{"compound": "marcasite iron(II) disulfide", "space_group": "Pnnm", "system": "neutral interstitial H (H_{i}), S-rich environment, 24 atoms per supercell", "method": "MACE-MPA-0+D3(BJ) (machine-learned potential)", "E_form [eV]": 1.20}
{"compound": "PtPdS2", "space_group": "P2/m", "method": "MACE-MPA-0 (machine-learned potential)", "polycrystalline shear modulus in the Voigt-Reuss-Hill approximation [GPa]": 25.79, "E_Hill [GPa]": 71.75, "Poisson's ratio (Voigt–Reuss–Hill average)": 0.391, "polycrystalline longitudinal sound velocity [km s⁻¹]": 4.269, "speed of sound (shear waves, polycrystal) [km s⁻¹]": 1.806, "θ_D^el [K]": 227.1}
{"compound": "ordered Hf0.5Ti0.5O2", "space_group": "P2_1", "system": "neutral vacant O site (Va_{O}) (site 4 of 4), relative to the pure elements, supercell of 24 atoms", "method": "r2SCAN", "remark": "doubtful: it includes the strain energy of another functional's geometry", "E_form [eV]": 5.49}
{"compound": "ordered AlP0.5As0.25Sb0.25", "space_group": "P-42m", "system": "Ge dopant on a P site (Ge_{P}), sublattice concentration 1/8", "method": "PBE", "energy of substitution [eV]": 1.81}